Simulation summary

Calculations on Bi on Ge's site in zinc-blende GeSi (F-43m) with HSE06 hybrid DFT yield a distance from the Bi atom to its nearest neighbour, Si (charge +1) of 2.59 Å and a displacement of the Bi atom from the lattice site (charge +1) of 0.04 Å.

Calculations on Bi on C's site in 4H-SiC (P63mc) (on the 2b site with 4 Si neighbours at a mean 1.88 Å) with r2SCAN meta-GGA yield a distance from the Bi atom to its nearest neighbour, Si (charge +2) of 2.36 Å, a displacement of the Bi atom from the lattice site (charge +2) of 0.04 Å, a distance from the Bi atom to its nearest neighbour, Si (charge +1) of 2.35 Å, a displacement of the Bi atom from the lattice site (charge +1) of 0.02 Å, a distance from the Bi atom to its nearest neighbour, Si (charge 0) of 2.34 Å and a displacement of the Bi atom from the lattice site (charge 0) of 0.04 Å.